formula, space group, method, modulus of rigidity (G) [GPa], Young's modulus (Y) [GPa]
monoclinic HgH₂F₂O, "P2₁, #4", r²SCAN+rVV10, 9, 26
Na2Si6O13, P21/c, r²SCAN, 34, 82